Q: What does HISS give for one added water molecule (whole or as two hydroxyls) in amorphous Ga-Zn oxide (Ga:Zn = 1:1) (at a site beside a void where it rests at charge 0 as two hydroxyls, with O bonded to Zn at 2.01 Å, Zn at 2.04 Å, Zn at 2.07 Å, and O bonded to Zn at 1.95 Å, Zn at 1.97 Å, Zn at 2.15 Å, Fermi level at the conduction band minimum, against water vapour) (remark: a learned potential made the glass; not checked against measurements, and a related check on crystals missed; without dispersion; one site in one model; includes a lasting rearrangement of the glass)?
A: The E_form, charge state 0 is -1.62 eV.

Task: estimate the r2SCAN+rVV10//rev-vdW-DF2 result for the reaction Sc(Me-amd)3* + H* → Sc(Me-amd)2* + HMe-amd* on Sc/Si-terminated ScSi(010) (axes c < a < b) (HMe-amd: N,N'-dimethylacetamidine, Me-amd: N,N'-dimethylacetamidinate) (remark: the same calculation in rev-vdW-DF2 missed its lab check; the saddle is only one stage's, and another may be higher; DFT didn't follow the whole path).
Answer: Ea relative to separately adsorbed reactants 1.64 eV

Q: What does r2SCAN+rVV10 give for the etch step (*O)SiF3 + HF(g) → *OH + SiF4(g) (HF breaking the last Si-O back bond; once the site has reacted with 2 HF) on amorphous SiO2 with 1.4 × 10¹⁴ free OH groups/cm² (at the Si that starts bonded to F at 1.56, F at 1.57, F at 1.58 and O at 1.59 Å, whose 1.59 Å bond breaks, 1.45 nm² cell) (remark: one patch of a glass that a learned potential made; one site of one small amorphous model; the surface is metastable, as it has a lower form)?
A: The slab HOMO energy vs. vacuum before the reaction step is -7.97 eV, the vacuum-referenced lowest unoccupied eigenvalue of the slab prior to the step is -2.32 eV and the out-of-plane dipole change per cell at the transition state (relative to the surface before reaction, positive outwards) is -0.06 e Å.

Task: estimate the rev-vdW-DF2 result for NbI5 adsorbed on Si-terminated NbSi2(10-12) precovered with 9.8 H per nm² (1.53 nm² cell) (remark: the surface itself rearranges; the layer rearranges into a higher form than its reference, and a lower one may exist).
Answer: net Bader charge of the adsorbate -0.62 e, ΔΦ_ads 0.67 eV and harmonic ν_max of the adsorbate 203 cm⁻¹

Task: estimate the HSE06 ΔSCF on r2SCAN+rVV10 geometries result for a C atom (in C5H5Mg; bonded to H and 2 C; one of 2 alike) of the adsorbed product of the step N-H* + MgCp2 → N-Mg(C5H5)* + CpH on AlN(10-10) with coadsorbed NH2 and H, one on each first-layer Al and N atom, respectively (coverage 1.08 per nm²) (remark: its lab check passed, but had no case like this; the product may have lower forms).
Answer: C 1s binding energy (referenced to the vacuum level of the adsorbate-free surface, calibrated to one measured line) 288.40 eV

Q: What does r2SCAN+rVV10 give for non-polar orthorhombic (Pbcn) Hf0.5Zr0.5O2 with Sn on 6.25% of the cation sites (clamped to the polar phase's (111) plane at +2% biaxial strain, in its own lowest orientation, one quasi-random Hf15Zr15Sn2O64 cell)?
A: The mean Bader net atomic charge on tin is 2.61 e, the mean Bader net atomic charge on hafnium is 2.74 e, the mean Bader net atomic charge on zirconium is 2.70 e and the mean Bader net atomic charge on oxygen is -1.36 e.

Task: estimate the ωB97X-D3(BJ) result for gaseous VH(vinyl)3⁺ (triplet, rearranged, cation of: hydridotrivinylvanadium).
Answer: Hirshfeld partial charge on vanadium 0.45 e and Hirshfeld atomic spin population of vanadium 1.92

Q: What does r2SCAN+rVV10 give for the reaction Ta(NtBu)(NEt2)3 → Ta(NtBu)(NEt2)2* + NEt2* (dissociative adsorption) on uncovered TiN(100) surface (1.16 nm² cell) (remark: not checked against measurements)?
A: The ΔE_ads before reaction (negative if bound) is -2.93 eV, the energy of reaction, from isolated reactants to product is -2.27 eV and the product energy referenced to the separated reactants, at the energetically preferred site found is -2.88 eV.

Q: What does optB88-vdW on rev-vdW-DF2 geometries give for an ordered monolayer of the phosphonic acid C6H6F9O3P (R-PO(OH)2 → RPO3H* + ½ H2, R = 1H,1H,2H,2H-perfluorohexyl) on bare Al(111) (3.63 molecules per nm², 1 per cell) (remark: not checked against measurements; a thicker slab binds a little more weakly)?
A: The monolayer formation energy per molecule from the uncoated substrate and the vapor (negative values favorable) is -3.39 eV.

Q: What does r2SCAN+rVV10 on rev-vdW-DF2 geometries give for an ordered monolayer of the phosphonic acid C7H9O3P (R-PO(OH)2 → RPO3H* + ½ H2, R = benzyl) on bare Ta(110) (4.35 molecules per nm², 2 per cell) (remark: this kind of calculation missed its lab check; such changes were mostly too negative)?
A: The work function difference (coated minus uncoated) is -2.57 eV.

Task: estimate the ωB97M-V/SMD//B3LYP-D4 result for SiF3(SiH(SiH3)2) + H2O → SiF3(OH) + SiH2(SiH3)2 (in water) (undissociated molecules at 1 mol/L in pure water, no explicit solvent) (remark: checked against only a few measurements).
Answer: change in Gibbs energy on reaction at 25 °C -111.4 kJ mol⁻¹ and ΔE_rxn (electronic) -90.7 kJ mol⁻¹

Task: estimate the ωB97X-D3(BJ) result for gaseous Cr(CO)5(NH3)⁺ (doublet, cation of: amminepentacarbonylchromium).
Answer: maximum C–Cr–N valence angle 179 degrees

Q: What does HISS give for Ag_Cd in CdTe (cadmium telluride) (net spin 1 μB at charge 0 and 0 μB at charge -1)?
A: The generalized coordinate change ΔQ, charge states 0/-1 is 2.50 amu^½ Å and the largest atom displacement on changing charge state, 0/-1 is 0.07 Å.

Q: What does r2SCAN meta-GGA give for Ba-substituted polar orthorhombic Hf0.75Zr0.25O2 with Ba on 3.12% of cation sites and 1.56% of the O sites vacant to compensate it (stress-free, one quasi-random Hf23Zr8BaO63 cell, uniform polarization reversal through the tetragonal structure) (remark: not checked against measurements)?
A: The ΔEsw (switching barrier) is 73.4 meV per formula unit, the E_reversed − E_initial (dopants fixed in place) is 49.0 meV per formula unit and the ½ΔP on switching, c-axis component is 46.8 μC cm⁻².

Q: What does TASK on r2SCAN geometries give for c-Ge (Fd-3m) at a substitutional Mg doping level of 6.8×10²⁰ cm⁻³ (atomic fraction 1.56%) (periodic array of neutral dopants, at the undoped r2SCAN lattice, no spin-orbit coupling, conduction band edge taken at L) (remark: not checked against measurements)?
A: The height of the zone-center valley above the bottom of the conduction band in the pure host is -0.077 eV, the Gamma-valley energy shift with respect to the CB edge due to doping is 0.017 eV, the EΔ − E_CBM (undoped, valley at k = 0.81 kX) is 0.439 eV and the energy shift upon doping of the conduction valley at 0.81 of the Γ–X distance, measured from the band edge is -0.026 eV.

Q: What does ωB97M-V with measured sublimation enthalpies give for the reaction Cu(hfac)(vtms)(g) + 1/2 N2H4(g) → Cu(s) + Hhfac(g) + vtms(g) + 1/2 NHNH(g) (Hhfac: hexafluoroacetylacetone (enol), hfac: hexafluoroacetylacetonate, vtms: vinyltrimethylsilane, SiC5H12) (remark: this method missed its lab check)?
A: The ΔHr at 298 K is 0.57 eV.